First-principles data

We ran r2SCAN meta-GGA on orthorhombic KY3ThCoNi2C9 [Pmn21] and found that its net moment is 0.00 μB/atom.
We ran r2SCAN meta-GGA on orthorhombic calcium metaplumbate (CaPbO3) [Pnma] and found that its net moment is 0.00 μB/atom.